At the r²SCAN on HSE06 geometries level, the zirconium-sulfur pair (ZrHf–SO) in monoclinic hafnium dioxide (space group No. 14) (charge -1, spin 1/2, on the O site with 3 Hf at a mean 2.08 Å, about C1 symmetry, nucleus: S with 3 Hf at 2.37 to 3.06 Å, 1 Zr at 2.40 Å and 2 O at 2.68 to 2.70 Å, part of the defect, 2.4 Å from the atom with the most spin) shows a quadrupole coupling eQVzz/h of ³³S of -7.36 MHz and a net spin on the atom (in its Voronoi cell) of 0.019 electrons.